elementary step MoOBr4* → MoOBr3* + Br* on β-Mo2N(001) (Mo/N termination) / harmonic transition-state theory on optB88-vdW//rev-vdW-DF2 (remark: the same calculation in rev-vdW-DF2 missed its lab check on barriers) / log10 of the forward rate constant in s⁻¹ (200 °C): 12.5 / log10 of the forward rate constant in s⁻¹ (300 °C): 12.5 / log10 of the forward rate constant in s⁻¹ (400 °C): 12.5 / log10 of the backward rate constant in s⁻¹ (300 °C, per site at unit coverages): 2.1 / log10 of the reaction probability per collision from the gas (300 °C): 0.0
the reaction Sc(Me-amd)Cp2* → Sc(CH3NC(CH3)NCH2)Cp2* + H* on Al/Sc-terminated Al3Sc(111), Me-amd: N,N'-dimethylacetamidinate / harmonic transition-state theory on optB88-vdW//rev-vdW-DF2 (remark: the same calculation in rev-vdW-DF2 missed its lab check on barriers) / log10 of the forward rate constant in s⁻¹ (200 °C): 1.8 / log10 of the forward rate constant in s⁻¹ (300 °C): 3.7 / log10 of the forward rate constant in s⁻¹ (400 °C): 5.1 / log10 of the backward rate constant in s⁻¹ (300 °C, per site at unit coverages): 1.9 / log10 of the reaction probability per collision from the gas (300 °C): -4.6
decomposition BO* → B* + O* on the Si-terminated RhSi(011) slab (MnP prototype, axes b < a < c) / harmonic transition-state theory on optB88-vdW//rev-vdW-DF2 (remark: the same calculation in rev-vdW-DF2 missed its lab check on barriers) / log10 of the forward rate constant in s⁻¹ (200 °C): -12.6 / log10 of the forward rate constant in s⁻¹ (300 °C): -8.1 / log10 of the forward rate constant in s⁻¹ (400 °C): -4.9 / log10 of the backward rate constant in s⁻¹ (300 °C, per site at unit coverages): 12.1
the reaction Al(CH3)Br* → Al(CH3)* + Br* on Al-terminated Al3Ta(110) / harmonic transition-state theory on r²SCAN+rVV10//rev-vdW-DF2 (remark: the same calculation in rev-vdW-DF2 missed its lab check on barriers; the saddle has no imaginary mode on a rigid slab) / log10 of the forward rate constant in s⁻¹ (200 °C): 8.6 / log10 of the forward rate constant in s⁻¹ (300 °C): 9.4 / log10 of the forward rate constant in s⁻¹ (400 °C): 9.9 / log10 of the backward rate constant in s⁻¹ (300 °C, per site at unit coverages): 12.8
the reaction CCHO* + O* → CCO* + OH* on Mo(111) / harmonic transition-state theory on r²SCAN+rVV10//rev-vdW-DF2 (remark: the same calculation in rev-vdW-DF2 missed its lab check on barriers) / log10 of the forward rate constant in s⁻¹ (200 °C, per site at unit coverages): 0.5 / log10 of the forward rate constant in s⁻¹ (300 °C, per site at unit coverages): 2.7 / log10 of the forward rate constant in s⁻¹ (400 °C, per site at unit coverages): 4.2 / log10 of the backward rate constant in s⁻¹ (300 °C, per site at unit coverages): 4.6
reaction Rh(acac)(CO)2* → Rh(CO)2* + acac* on Rh(111) precovered with 5.1 H per nm², 1.57 nm² cell, acac: acetylacetonate / harmonic transition-state theory on rev-vdW-DF2 (remark: this method missed its lab check on clean surfaces' barriers; DFT didn't follow the whole path; may be too fast, as any rise to the separated fragments isn't counted) / log10 of the forward rate constant in s⁻¹ (200 °C): 2.7 / log10 of the forward rate constant in s⁻¹ (300 °C): 4.5 / log10 of the forward rate constant in s⁻¹ (400 °C): 5.9 / log10 of the reaction probability per collision from the gas (300 °C, if the layer doesn't block it): 0.0
(CH3)2NNH2(a) → CH3N(CH2)NH2(a) + H(a) on the Ir(111) facet / harmonic transition-state theory on r²SCAN+rVV10//rev-vdW-DF2 (remark: the same calculation in rev-vdW-DF2 missed its lab check on barriers) / log10 of the forward rate constant in s⁻¹ (200 °C): 6.7 / log10 of the forward rate constant in s⁻¹ (300 °C): 7.9 / log10 of the forward rate constant in s⁻¹ (400 °C): 8.7 / log10 of the backward rate constant in s⁻¹ (300 °C, per site at unit coverages): 2.8 / log10 of the reaction probability per collision from the gas (300 °C): 0.0
reaction Al(hfac)(CH3)2* → Al(CH3)2* + hfac* on Ru(0001), hfac: hexafluoroacetylacetonate / harmonic transition-state theory on r²SCAN+rVV10//rev-vdW-DF2 (remark: the same calculation in rev-vdW-DF2 missed its lab check on barriers; only an estimate, as no saddle converged; further bonds break past the saddle) / log10 of the forward rate constant in s⁻¹ (200 °C): 4.0 / log10 of the forward rate constant in s⁻¹ (300 °C): 5.8 / log10 of the forward rate constant in s⁻¹ (400 °C): 7.1 / log10 of the backward rate constant in s⁻¹ (300 °C, per site at unit coverages): 11.0 / log10 of the reaction probability per collision from the gas (300 °C): 0.0
the reaction HN(CH3)2* → N(CH3)2* + H* on Si/Ti-terminated C54-TiSi2(131) (axes a < b < c) / harmonic transition-state theory on RPBE//rev-vdW-DF2 / log10 of the forward rate constant in s⁻¹ (200 °C): 4.5 / log10 of the forward rate constant in s⁻¹ (300 °C): 6.0 / log10 of the forward rate constant in s⁻¹ (400 °C): 7.0 / log10 of the backward rate constant in s⁻¹ (300 °C, per site at unit coverages): 6.7 / log10 of the reaction probability per collision from the gas (300 °C): -3.2
splitting of adsorbed cyclo[CH(SiCl)CHCHCHCH] into adsorbed Cp and adsorbed SiCl on the Co/Si-terminated (100) facet of CoSi / harmonic transition-state theory on rev-vdW-DF2 (remark: this method missed its lab check on barriers) / log10 of the forward rate constant in s⁻¹ (200 °C): 5.5 / log10 of the forward rate constant in s⁻¹ (300 °C): 6.8 / log10 of the forward rate constant in s⁻¹ (400 °C): 7.8 / log10 of the backward rate constant in s⁻¹ (300 °C, per site at unit coverages): 8.4
formation of Al(N(CH3)2)2* and Cl* from Al(N(CH3)2)2Cl* on the Al-terminated (001) facet of θ-phase CuAl2 / harmonic transition-state theory on optB88-vdW//rev-vdW-DF2 (remark: the same calculation in rev-vdW-DF2 missed its lab check on barriers) / log10 of the forward rate constant in s⁻¹ (200 °C): 5.5 / log10 of the forward rate constant in s⁻¹ (300 °C): 7.0 / log10 of the forward rate constant in s⁻¹ (400 °C): 8.1 / log10 of the backward rate constant in s⁻¹ (300 °C, per site at unit coverages): 9.6 / log10 of the reaction probability per collision from the gas (300 °C): 0.0
CH2CNHC(a) → CH2CNC(a) + H(a) on the Ni(111) facet / harmonic transition-state theory on optB88-vdW//rev-vdW-DF2 (remark: the same calculation in rev-vdW-DF2 missed its lab check on barriers) / log10 of the forward rate constant in s⁻¹ (200 °C): 2.0 / log10 of the forward rate constant in s⁻¹ (300 °C): 4.0 / log10 of the forward rate constant in s⁻¹ (400 °C): 5.4 / log10 of the backward rate constant in s⁻¹ (300 °C, per site at unit coverages): 2.1